Simulation summary

Crystal	System	Method	Remark	Peak magnitude of the restoring force acting on the Cl recoil [eV/Å]	Cl rise at F_max [angstrom]	Ejection angle from the surface normal as the Cl clears the surface [degrees]	Lateral KE of the ejected Cl as it comes clear [eV]	Slab kinetic energy as the Cl atom clears the surface [eV]	Largest substrate-atom displacement u_max at the instant the emitted Cl gets clear [angstrom]
(111)-oriented Si slab terminated with one H per top atom and then given 2.6 Cl-for-H substitutions per nm²	recoil ejection of Cl from the surface, outermost Cl coordinated to 1 Si of the surface, one run after a 4.929 eV kick straight out along the normal, lateral cell area 1.15 nm², 0 K	r²SCAN molecular dynamics	-	2.65	0.51	0	0.00	0.20	0.36
initially bare Cu(100), then modified (added Cl: 1.0 per nm²)	recoil ejection of Cl from the surface, kick along the outward normal to the Cl atom, which has 4 Cl-Cu bonds to the surface and is outermost, 1.01 nm² cell at 0 K, one trajectory after a recoil of 3.771 eV	r²SCAN molecular dynamics	the fragment may still share charge with the slab where its flight was stopped	1.66	0.76	0	0.00	0.03	0.13